DFT results

rutile germanium oxide [#136], Y-on-Ge substitution (YGe), charge 0, spin 1/2, about Cs symmetry, nucleus: Ge with 6 O at 1.83 to 1.96 Å, 1.96 Å from the atom with the most spin by HSE06 (remark: the isotropic part lacks core polarization) → a$_{iso}$(⁷³Ge) 6.59 MHz, ⁷³Ge dipolar hyperfine constant T (A∥ = a$_{iso}$ + 2T) 0.17 MHz
alpha-germanium, P–vacancy pair (E center) (VGe–PGe), at the measured lattice, charge -2, spin 1/2, about Cs symmetry, nucleus: Ge with 4 Ge at 2.45 to 2.46 Å, 4.29 Å from the atom with the most spin, mean of 2 alike by DD-PBE0 on HSE06 geometries (remark: probably depends on the cell's size; sensitive to the k-mesh; the isotropic part lacks core polarization) → a$_{iso}$(⁷³Ge) -4.25 MHz, ⁷³Ge dipolar hyperfine constant T (A∥ = a$_{iso}$ + 2T) -1.20 MHz
zinc-blende SiGe, S-on-Si substitution (SSi), an ordered alloy, charge +1, spin 1/2, about Td symmetry, nucleus: Ge with 4 Si at 2.40 Å, 6.69 Å from the atom with the most spin, mean of 12 alike by PBEsol on HSE06 geometries (remark: the isotropic part lacks core polarization) → a$_{iso}$(⁷³Ge) -3.67 MHz, ⁷³Ge dipolar hyperfine constant T (A∥ = a$_{iso}$ + 2T) -0.01 MHz